DFT results

Y₂Lu₂S₃O₄ in Amm2 was studied in r²SCAN, where its density equals 6.317 g cm⁻³, its average nearest-neighbor distance ⟨dNN⟩ equals 2.250 Å, its lattice constant a equals 8.131 Å, its lattice constant b equals 3.729 Å, its lattice parameter c equals 11.93 Å and its average distance from Y to its 4 nearest neighbors equals 2.252 Å.